DFT results

Crystal; Case; Theory; Remark; Result
ligand-exchange equilibrium [CrO2(OH)2] + C2H5NO2 ⇌ [CrO3(C2H5NO2)] + H2O in water; ligand, in any protonation state: glycinate; PBE0-D3(BJ)/SMD//B3LYP-D4 with 12 explicit outer waters; "not checked against measurements, and ωB97M-V/SMD's mean absolute error on binding constants is 2.5 log units; a species often fell apart among outer waters"; log10 of the equilibrium constant at 25 °C 4.8
ligand-exchange equilibrium [VO(OH)3] + C6H8O7 ⇌ [VO(C6H6O7)(OH)(H2O)] + H2O in water; ligand, in any protonation state: citrate; ωB97M-V/SMD//B3LYP-D4 with no outer waters; not checked against measurements, and ωB97M-V/SMD's mean absolute error on binding constants is 9.3 log units; "log10 of the equilibrium constant at 25 °C 0.1; standard Gibbs energy of reaction at 25 °C -0.8 kJ/mol"
ligand-exchange equilibrium [WO(OH)3(H2O)2] + C2H4O2 ⇌ [WO(C2H3O2)(OH)2(H2O)2] + H2O in water; ligand, in any protonation state: acetate; ωB97M-V/SMD//B3LYP-D4 with 12 explicit outer waters; not checked against measurements, and ωB97M-V/SMD's mean absolute error on binding constants is 2.5 log units; "log10 of the equilibrium constant at 25 °C 3.3; standard Gibbs energy of reaction at 25 °C -19.1 kJ/mol"
the aqueous equilibrium [TaO(OH)3(H2O)2] + C7H6O3 ⇌ [Ta(C7H4O3)(OH)3(H2O)] + 2 H2O; ligand, in any protonation state: salicylate; LC-ωPBE-D3(BJ)/SMD//B3LYP-D4 with no outer waters; not checked against measurements, and ωB97M-V/SMD's mean absolute error on binding constants is 9.3 log units; log10 of the equilibrium constant at 25 °C 9.5